Simulation summary

| Compound | Case | Functional | Remark | Result |
|---|---|---|---|---|
| bare anatase TiO₂(101) | reaction Ti* + SiCl4(g) → [1 Si in Ti's place]* + TiCl4(g) at a top Ti atom (originally bonded to 5 O), 1.55 nm² surface cell | rev-vdW-DF2//r2SCAN+rVV10 | not checked against measurements | energy of reaction for the conversion -0.07 eV |
| gaseous MgCl(hmds) | hmds: bis(trimethylsilyl)amido | PBE0-D3(BJ) | - | dipole moment μ 2.89 D; HOMO eigenvalue -6.90 eV; calculated HOMO-LUMO separation 5.90 eV; ZPVE 601.3 kJ/mol; standard molar entropy at 298 K 596 J/(mol K); harmonic wavenumber of the most intense infrared absorption 1070 cm-1 |
| paired La_Hf and V_O at the 180° DW on (100) in o-Hf₀.₅Zr₀.₅O₂ (Pca2_1) | tetragonal pattern preserved, polar layers aligned, layered cation ordering along c, charge state +1, defect at (0, 0, 0) and (0.25, -0.25, -0.25) in the nonpolar parent cell, 3-fold coordinated O site, one defect per 51 Å² of wall area | r2SCAN+rVV10 | not checked against measurements; the wall slides freely from some places; the fixed cell favours places midway through a step; the wall is held partway through a step, so it depends on the defects' spacing; uncorrected for its images' field, which can attract the wall | binding energy of the defect to the domain wall, positive for attraction 0.359 eV |
| a Si dangling bond (backed by two C and one N) near the interface of nitrided SiO2 on 4H-SiC(11-20) | 0.6 Å into the 4H-SiC from interface 2, total charge 0, reaction: Si-H + H2O → Si-OH + H2 | r2SCAN | one path at one site in one model; an end point may not be fully relaxed; only H's modes are counted; not checked against measurements | zero-point energy of the transition state minus that of the reactant state, with hydrogen -0.144 eV; ΔZPE of the forward barrier for D -0.102 eV; ΔE_ZPE,rev (H) 0.065 eV; ZPVE correction to the reverse reaction barrier with D 0.046 eV; ZPE(final state) − ZPE(initial state), H isotope -0.209 eV; reaction ZPE change, products minus reactants, with D -0.148 eV |
| the reaction SiH2CH2CHCH2* → CH2CHCH2* + SiH2* on Si-terminated CoSi2(111) | - | rev-vdW-DF2 | - | C-Si separation at the saddle point for the dissociating bond 2.48 Å; abs(ν_imag) at the TS, rigid slab 156 cm-1; q_Bader(ads) at the TS -0.25 e; ZPE(TS) − ZPE(reactant state) -0.01 eV |
| interstitial N at the metastable form of the coincidence interface of Al-terminated θ-CuAl2(001) with Ta-terminated WC-type TaN(0001) | 1.08 nm² of interface per solute atom, surface cell ratio 3:15, relative rotation 15°, residual TaN strain 0.1% / -3.7% | RPBE | the same calculation in r2SCAN missed its lab check; an idealized interface, with no sites tried inside the TaN; the clean interface may be only metastable; the conductor would break within itself first; the fracture surfaces are metastable | Rice-Wang strengthening energy per solute atom (positive = strengthening, negative = embrittling), solute remaining on the CuAl₂ surface 0.34 eV |
| amorphous In-Zn oxide (In:Zn = 1:3) | Zn atom (bonded to 4 O; 2.45 Å from the defect) at an O vacancy holding two H (charge +2; as one H on metal and a hydroxyl; the missing O was bonded to 3 In and 1 Zn; nearest metals Zn at 2.1 Å, In at 2.1 Å, In at 2.2 Å, In at 2.7 Å and Zn at 2.8 Å) | LAK on r2SCAN geometries | such values missed their lab check; a learned potential made the glass | C_Q(⁶⁷Zn) 25.8 MHz |
| Pca2₁ ZrO₂ with 3.12% Sn on the cation sites | relaxed lattice parameters and positions (zero stress), one Zr₃₁SnO₆₄ SQS, no configurational averaging | LDA | not checked against measurements | cell length a 5.215 Å; b lattice parameter 5.015 Å; c-axis lattice constant 5.032 Å |